HSE06-D3(BJ)//r²SCAN+rVV10 run on (101)-oriented alpha-cristobalite SiO2 with a silanol number of 4.9 OH/nm2 (all single silanols), reaction In-O-H* + Sn(NMe2)4 → In-O-Sn(NMe2)3* + HNMe2 (next cycle's ligand exchange; following O-H* + InMe3 → O-InMe2* + CH4 and then O-InMe2* + H2O → O-InMe(OH)* + CH4 and then O-InMe(OH)* + H2O → O-In(OH)2* + CH4; the grafted In is bonded to one O and one OH of the surface), calculated in a cell of 1.63 square nanometers (remark: not checked against measurements; the starting surface has a lower form) finished: adsorption energy before reaction (negative if bound) = -2.04 eV, reaction energy (from the separated reactants to the separated products) = -1.51 eV, reaction energy (from the separated reactants to the separated products, at the best site found) = -1.58 eV, reaction energy (from the separated reactants to the adsorbed products, before desorption) = -2.11 eV, desorption energy of the gaseous product = 0.60 eV
r2SCAN run on Cl at the Σ11 (113)[1-10] symmetric tilt grain boundary in fcc Ag, one solute atom per 0.70 nm² (remark: only its sign was checked against measurements) finished: Rice-Wang change in the work of separation per solute atom (negative if embrittling) (solute at its most stable site on either fracture surface) = -1.87 eV, change in the work of separation per area (solute at its most stable site on either fracture surface) = -0.43 J/m²